DFT results

[DFT-r2SCAN] GeLuPt (Pnma, #62): net moment = 0.00 μB per atom
[DFT-PBE] GeHfTa3 (P4/nmm, #129): net moment = 0.00 μB per atom
[DFT-r2SCAN] Ta3MoB4 (Pmm2): net moment = 0.00 μB per atom
[DFT-r2SCAN] CaLaRe4Si4C2 (P4/mmm): net moment = 0.00 μB per atom
[DFT-r2SCAN] KZnAs (P63/mmc): net moment = 0.00 μB per atom
[DFT-r2SCAN] Ba3Dy4O9 (R32, #155) (remark: 4f moments left out): net moment = 0.00 μB per atom
[DFT-r2SCAN] Al2PtRu (P4/mmm, #123): net moment = 0.00 μB per atom
[DFT-r2SCAN] CoMnSi (P-62m, #189): net moment = 1.41 μB per atom
[DFT-PBEsol] GaIr2Pa (P6_3/mmc, #194): net moment = 0.00 μB per atom
[DFT-r2SCAN] As2CdSi (C222, #21): net moment = 0.00 μB per atom
[DFT-PBE] AuOs4PtTa2 (I4/mmm, #139): net moment = 0.00 μB per atom
[DFT-r2SCAN] NiSc3Si5 (Cmmm, #65): net moment = 0.00 μB per atom